DFT results

| Compound | Symmetry | Method | Result |
|---|---|---|---|
| Ba6AsSe2I3 | C2/m, No. 12 | r²SCAN+rVV10 | electrons per atom (filled shells, Se 4p) 5.4; band centre from the Fermi level (filled shells, Se 4p) -3.86 eV; electrons per atom (filled shells, I 5p) 5.7; band centre from the Fermi level (filled shells, I 5p) -5.53 eV |
| CsPu2Cl11 | Ibam, No. 72 | r²SCAN+U | volume 38.4 Å³/atom |
| Sr2Rh2Zn3 | C2/m, No. 12 | r²SCAN | absorption of a small sphere in water (400 to 700 nm) 24 μm²/μm³; absorption of a small sphere in water (700 to 1350 nm) 7.1 μm²/μm³ |
| Pt7SnP2 | I4/mmm, No. 139 | r²SCAN | interband ε2 (3 eV) 16; interband ε2 (5 eV) 8.2 |
| BaMg2(AsO4)2 | R-3, No. 148 | r²SCAN | bulk modulus 65 GPa |
| Ba4Nb4O11 | Cmmm, No. 65 | HSE06 | sizes of the largest moments within atomic spheres (Nb) 0.35 μB |
| Rh2Al8Si | C2/m | r²SCAN | electrons per atom (filled shells, Rh 4d) 8.5; band centre from the Fermi level (filled shells, Rh 4d) -3.50 eV; electrons per atom (filled shells, Al 3p) 2.1; band centre from the Fermi level (filled shells, Al 3p) -4.42 eV; electrons per atom (filled shells, Si 3p) 2.8; band centre from the Fermi level (filled shells, Si 3p) -4.20 eV |
| Al2TeO6 | Pnnm | r²SCAN | mean electron effective mass 0.53 m_e |
| hcp Li | P63/mmc | r²SCAN | resistivity times mean free path along worst axis 10.3 ×10⁻¹⁶ Ω m² |
| Ca2YS3 | Immm, No. 71 | r²SCAN | bulk modulus 73 GPa |
| MgTiRhPt | F-43m, No. 216 | r²SCAN | interband ε2 (3 eV) 15; interband ε2 (5 eV) 8.1 |
| Sc2ZrGaN | P4/mmm, No. 123 | r²SCAN | permittivity at 633 nm (ε1) 18; permittivity at 633 nm (ε2) 29 |
| HfTaSi | I4/mmm, No. 139 | r²SCAN | states at the Fermi level per eV per atom of its element (Hf 5d) 0.45; states at the Fermi level per eV per atom of its element (Ta 5d) 0.52; states at the Fermi level per eV per atom of its element (Si 3p) 0.11 |
| Rb2AgBiF6 | P21/c, No. 14 | r²SCAN | field gradient Vzz (Bi) 2.03 ×10²¹ V/m²; field gradient's asymmetry (Bi) 0.35; quadrupole coupling size (Bi) 20.7 MHz; highest NQR line (Bi) 3.41 MHz |
| MnHC2O3 | P21/c, No. 14 | r²SCAN | bulk modulus 52 GPa |
| SrHfCu4Al2 | P-6m2, No. 187 | r²SCAN | interband ε2 (0.5 eV) 23; interband ε2 (0.75 eV) 34; interband ε2 (1 eV) 39; interband ε2 (1.25 eV) 27; interband ε2 (1.5 eV) 19; interband ε2 (2 eV) 15 |
| Tl3ReClF6 | P4/mbm, No. 127 | r²SCAN | sizes of spin moments (with spin-orbit coupling, Re) 1.45 μB; net spin moment (with spin-orbit coupling) 2.94 μB per formula unit |
| U3Ni2P4 | C2/m, No. 12 | r²SCAN | sizes of spin moments (with spin-orbit coupling, Ni) 0.13 μB; net spin moment (with spin-orbit coupling) 6.20 μB per formula unit |
| NaGaCl4 | P212121, No. 19 | r²SCAN with spin–orbit coupling | valence spin splitting 3 meV; conduction spin splitting 0.00 meV |
| AmBS3 | Pna21, No. 33 | HSE06 | calculated least direct gap 1.63 eV |
| MgTa2Pd9 | P4/mmm, No. 123 | r²SCAN | resistivity times mean free path along worst axis 70.2 ×10⁻¹⁶ Ω m² |
| AgV4S8 | Pm, No. 6 | r²SCAN+rVV10 | elastic constant (C11) 163 GPa; elastic constant (C12) 40.4 GPa; elastic constant (C13) 15.2 GPa; elastic constant (C22) 173 GPa; elastic constant (C23) 16.1 GPa; elastic constant (C33) 69.0 GPa |
| MoRuP | P-62m, No. 189 | r²SCAN | absorption of a small sphere in water (400 to 700 nm) 9.9 μm²/μm³; absorption of a small sphere in water (700 to 1350 nm) 2.6 μm²/μm³ |
| Ta3Rh | P4/mmm, No. 123 | r²SCAN | volume 16.9 Å³/atom |